Within HSEsol, sodium tetrachlorobismuthate (C2/m, monoclinic) is found to have a theoretical band gap of 3.53 eV.
Within revTPSS, a (11-20) film of aluminum nitride (around 8 angstroms thick, outermost aluminum swapped out for indium) is found to have a theoretical band gap of 0.91 eV.